Ca$_3$YPt$_4$ (Pm)
functional: r2SCAN meta-GGA
bulk modulus: 78 GPa

CuPN$_2$ (I$\bar{4}$2d)
functional: a model fitted to full electron-phonon transport (PBEsol, on bands fitted to HSE06's, with spin-orbit coupling)
best power factor with holes, as a mean over directions, by a model fitted to full matrix elements: 19 μW/(cm K²)

Ag2Se (Pnma)
functional: HSE06 hybrid DFT
theoretical least direct gap: 0.33 eV
theoretical band gap with spin-orbit coupling: 0.18 eV
experiment: Ag2Se (P212121): band gap 0.08 eV (293 K), band gap 0.07 eV (approximate)

LiSiB (P63mc)
functional: a fit to the RPA's screening (on r²SCAN's bands)
inverse range of the screening: 1.33 Å⁻¹

KCaAg$_2$Te$_4$ (I4mm)
functional: r²SCAN+rVV10
bulk modulus: 35 GPa

K$_2$Mg$_2$Si$_2$O$_7$ (P$\bar{3}$1m)
functional: r2SCAN meta-GGA
density: 3.34 g/cm³
energy above competing phases: 12 meV/atom
cohesive energy: 5.45 eV/atom

(031)-oriented ordered Mg$_{2.5}$Zn$_{0.5}$N$_2$ surface (Pmmn)
functional: r2SCAN meta-GGA
remark: may be polar
surface energy: 1.21 J/m²

(001)-oriented CsCoP surface (P4/nmm)
functional: r²SCAN+rVV10
surface energy: 0.15 J/m²